First-principles data

Crystal  Symmetry  Method  Result
SrB2O4 (strontium metaborate)  C2/c  PBE  magnetic moment 0.00 μ_B/atom
PtCa3Si5  P-62m  r²SCAN  shear elastic modulus 56 GPa; elastic modulus 136 GPa
AlPt4Sc  I4/mmm  r²SCAN  shear elastic modulus 90.8 GPa; elastic modulus 238 GPa
W2YNaO8  I-4  r²SCAN  mass per unit volume 6.66 g/cm3; E_hull (compound itself excluded from the hull) -25 meV per atom; energy of cohesion 6.40 eV per atom